Calculated properties

[r²SCAN] Sn3Ge (P3m1), (11-20) surface, 9.1 Å film, hydrogen-capped: VBM depth below vacuum = 4.80 eV